Simulation summary

We ran DFT-PBEsol on Ag2CoCu [P4/mmm] and found that its bulk modulus is 148 GPa.
When Ca3SSe2 [P-3m1] is calculated with WC, the theoretical band gap is 1.99 eV.
When Ag2SiTe4Zn [I-42m] is calculated with PBE0, the theoretical band gap is 1.52 eV.
When Al3In2As5 [Imm2] is calculated with DFT-r2SCAN (remark: without LO-TO splitting), the top optical phonon is 356 cm-1.